Calculated properties

When an O atom (bonded to 2 Ga and 1 Zn; 2.79 Å from the defect) at interstitial H (charge -1; as H on metal; nearest metals Ga at 1.6 Å, Ga at 2.3 Å, In at 2.5 Å, Ga at 3.0 Å and Ga at 3.2 Å) in amorphous InGaZnO4 (cooled at 270 K/ps) is calculated with LAK on r²SCAN geometries (remark: such values missed their lab check; a learned potential made the glass; usually not the lowest form at this charge), the quadrupole coupling C_Q of ¹⁷O is 5.12 MHz.